Simulation summary

Cl-treated α-Al2O3(0001) with 5.1 terminal Cl and 5.1 μ-OH per nm², reaction O-H* + SiH3(NiPr2) → O-SiH3* + HNiPr2 (first ligand exchange), 1.37 nm² cell | r2SCAN+rVV10 (remark: not checked against measurements) | E_ads before reaction (negative = bound): -0.33 eV | reaction energy after desorption of the gaseous product, relative to the separated reactants: 0.44 eV | reaction energy ΔE, separated reactants → separated products, at the most favorable site found: 0.24 eV
the gas-phase ligand exchange SiF(CH3)3 + Al(CH3)3 → Si(CH3)4 + Al(CH3)2F | ωB97X-D3(BJ) | r_Si–C (new bond in product 1): 1.88 angstrom | MBO of the newly formed Si–C bond in product 1: 1.12 | partial atomic charge (Hirshfeld) on Si in product 1: 0.39 e | interatomic distance R(Al-F) of the newly created bond in the second product: 1.67 angstrom | Al-F Mayer BO (bond formed, product 2): 1.06 | Hirshfeld partial charge q(Al) in the second product: 0.65 e
fluorinated β-phase Ga2O3(010) with 11.6 F per square nanometre, ligand transfer F* + SiHCl(CH3)2 → Cl* + SiHF(CH3)2, which hands Cl to a top Ga atom (originally bonded to 3 F and 2 O), 1.37 nm² cell | RPBE//r2SCAN+rVV10 (remark: not checked against measurements; the ligand ends on another atom; the surface is metastable, as it has a lower form) | ΔE (most strongly bound state found → separated products): 0.01 eV
single W adatom on the Ru(0001) surface whose outermost layer is one-quarter Ge | r2SCAN+rVV10 (remark: not checked against measurements; the slab's magnetism may be an artefact; the added element's arrangement is assumed) | hopping diffusion barrier E_hop along the lowest-barrier direction: 0.786 eV | barrier for replacement of a surface-layer atom by the adatom (exchange process): 1.045 eV
Si0.5Ge0.5(100)-(2×1):Cl with one Cl per dimer atom, N atom (bonded to 2 C and Hf; one of 3 alike) of intact adsorbed Hf(NMe2)4, coverage 0.82 per nm² | PBEsol ΔSCF on r2SCAN+rVV10 geometries (remark: not checked against measurements; one random arrangement of the alloy; at best metastable, as a reacted form is lower) | N 1s XPS chemical shift vs. N bonded to 2 C and one Hf in gaseous tetrakis(dimethylamido)hafnium: 0.16 eV
2H-WSe2 (P63/mmc) with a substitutional O_Se density of 3.2×10²⁰ cm⁻³ (1% of the Se sublattice), bulk layered crystal, periodic array of neutral dopants, at the undoped r2SCAN+rVV10 lattice | r2SCAN+rVV10 (remark: not checked against measurements) | mean stress-free linear lattice strain: -0.089 % | eigenstrain along the c axis: 0.094 % | relative linear expansion perpendicular to c expected on cell optimization: -0.180 % | linear lattice dilation per unit dopant density: -2.75 Å^3 | theoretical change in Eg due only to the lattice strain from the dopants: 0.006 eV
luzonite Ga3AlAs4, Mo dopant on a Ga site, an ordered alloy | r2SCAN with HSE06 band edges (remark: such peaks were too low in GaN) | luminescence band maximum for radiative capture of a hole by the defect with charge 0: 0.85 eV
amorphous SiO2 with a surface OH density of 4.1 nm⁻², Br atom (in Br2Ti; bonded to Ti; one of 2 alike) of the adsorbed product of the step O-H* + O-TiBr3* → (O)2TiBr2* + HBr (earlier: TiBr4 binds at O-H and loses Br as HBr), coverage 0.69 per nm² | PBEsol ΔSCF on r2SCAN+rVV10 geometries (remark: its lab check passed, but had no case like this; one small patch, and a learned potential made the glass; the surface is metastable, as it has a lower form; the product may have lower forms) | Br 3d5/2 binding energy (referenced to the vacuum level of the adsorbate-free surface, calibrated to one measured line): 75.16 eV
tetragonal (P42/nmc) Hf0.5Zr0.5O2 with Y on 12.5% of the cation sites and F on 6.25% of the anion sites, stress-free, one quasi-random Hf14Zr14Y4O60F4 cell | DFT-LDA (remark: not checked against measurements; the cell is held, and may deform if free) | mean high-frequency relative permittivity: 5.12
amorphous InGaO_x (In/Ga = 1/5), O atom (neighbours Ga at 1.85 Å (which has 4 O), Ga at 1.88 Å (4 O), Ga at 1.97 Å (4 O); 2.48 Å from the defect) at an O vacancy (charge +2; the missing O was bonded to 4 Ga; nearest metals Ga at 2.1 Å, Ga at 2.3 Å, Ga at 2.4 Å, Ga at 2.7 Å and Ga at 3.1 Å) | HSE06 on r2SCAN geometries (remark: such values missed their lab check; a learned potential made the glass; includes a lasting rearrangement of the glass) | ¹⁷O quadrupolar coupling constant C_Q: 7.00 MHz | electric-field-gradient (EFG) asymmetry η: 0.21
gas-phase dissociative electron attachment e⁻ + Ti(OMe)3(OSiMe3) → Ti(OMe)3⁻ + OSiMe3 | r2SCAN-D4//ωB97X-D3(BJ) (remark: not checked against measurements) | thermochemical onset at 0 K: 4.93 eV
diamond-cubic germanium [Fd-3m], defect pair of a C substitutional and an Al substitutional, at the measured lattice, charge -1, C3v symmetry, atom: the defect's C, with 1 Al and 3 Ge as neighbours | r²SCAN | maximum eigenvalue of the atom's 3×3 on-site Hessian block (all other atoms frozen): 13.1 eV/Å² | on-site force constant along the intermediate principal axis (all other atoms fixed): 10.8 eV/Å² | self-force constant along the softest principal axis with the rest of the lattice frozen: 10.8 eV/Å²
reaction ScCp2Cl(g) + 19/4 [AlH(CH3)2]2(g) → Al3Sc(s) + 2 AlCp(g) + 7/2 Al(CH3)3(g) + AlCl(g) + 1/2 H2(g) + 17/2 CH4(g) | RPBE//rev-vdW-DF2 (remark: this method missed its lab check, putting depositions too far uphill) | E_elec(products) − E_elec(reactants): 0.46 eV | reaction free energy ΔG(T = 200 °C, pi = 1 bar for each gas): -5.02 eV | reaction free energy ΔG(T = 300 °C, pi = 1 bar for each gas): -6.20 eV | reaction free energy ΔG(T = 400 °C, pi = 1 bar for each gas): -7.34 eV
bixbyite yttria, defect pair of an interstitial H atom and a N dopant on an O site, charge +1, spin 1/2, about C1 symmetry, nucleus: O with 4 Y at 2.19 to 2.31 Å, 4.55 Å from the atom with the most spin | HSE (remark: this charge is never the stable one) | ¹⁷O principal hyperfine coupling constant (smallest in magnitude): -0.01 MHz | oxygen-17 hyperfine interaction tensor eigenvalue with the middle absolute value: 0.04 MHz | oxygen-17 hyperfine interaction tensor eigenvalue farthest from zero: -12.9 MHz | core-polarization contribution to the ¹⁷O isotropic hyperfine coupling constant: 3.66 MHz
one NH3 molecule on suspended single-layer hexagonal BN containing an 16-atom vacancy of four rings fused as in pyrene, with 10 edge atoms each passivated by a single H, the relaxed defect's two sides differ, and one is called the upper | r2SCAN+rVV10 (remark: r2SCAN+rVV10 missed its lab check on the few such cases measured; only a gas that has settled in a well meets a barrier) | energy of the penetration transition state with respect to the free gas: -0.30 eV
reaction NiCp(NO)* → Ni(Cp)* + NO* on Si-terminated NiSi2(111) precovered with 7.8 Cl per nm², 1.15 nm² cell | r2SCAN+rVV10//rev-vdW-DF2 (remark: the same calculation in rev-vdW-DF2 missed its lab check on clean surfaces' barriers; the surface itself rearranges; the layer rearranges into a higher form than its reference, and a lower one may exist; any barrier to entering the layer is left out; only an estimate, as no saddle converged) | apparent activation energy relative to the gas-phase reactant: 0.49 eV